Computed values

When V$_2$Co$_3$ (I4/mmm, tetragonal) (under an applied pressure of 4 GPa) is calculated with DFT (PBEsol) (remark: without LO-TO splitting), the highest Γ-point phonon frequency is 312 cm^-1. When SrZrO2S (P4mm) is calculated with DFT (PBEsol), the bulk modulus K is 93 GPa. When VTaNb (I4mm, tetragonal) is calculated with DFT (PBEsol), the mean atomic volume is 16.1 Å^3/atom. We ran DFT (PBEsol) on Ta2NbWRu2 (Cmmm) (+1.5% uniaxial strain along [001]) and found that its lowest Γ-point phonon frequency excluding acoustic modes (imaginary reported as negative) is 101.2 cm^-1. We ran PET-OMAD-S (machine-learned potential) on In$_2$AlBAs$_4$ (Amm2, orthorhombic) (fixed In$_2$AlBP$_4$ cell) (remark: without LO-TO splitting) and found that its highest Γ-point phonon frequency is 622 cm^-1. When KTaO3 (Pm-3m) (+1.5% uniaxial strain along [110], other dimensions held) is calculated with HSE06+BSE, the refractive index at 589 nm including excitonic effects is 2.394. As measured, unstrained KTaO3 (Pm-3m) has a refractive index of 2.216 (single crystal). When Lu2BiSbO6 (R3) is calculated with DFT (PBEsol) (remark: doubtful), the static dielectric constant ε$_0$ is 15.9. When Ta$_2$Pd (P4/nmm, tetragonal) (under an applied pressure of 2 GPa) is calculated with HSE12s, the electronic density of states near the Fermi level (within about 0.2 eV) is 0.670 states/eV per atom.